{"formula": "Ta(HBr)(NH2)Br2 adsorbed on N-terminated ε-TaN(10-11)", "xc": "rev-vdW-DF2", "remark": "some starts fell apart, so it may be short-lived", "d_min(Ta–N), adsorbate Ta to surface N [Å]": 2.17, "nearest-neighbour distance from adsorbate Ta to surface Ta [Å]": 2.81, "d_min(Br–Ta), adsorbate Br to surface Ta [Å]": 2.68, "d_min(N–Ta), adsorbate N to surface Ta [Å]": 2.20, "largest Ta-Br bond length inside the adsorbate [Å]": 2.74, "length of the Br–H bond in the adsorbed state [Å]": 1.47}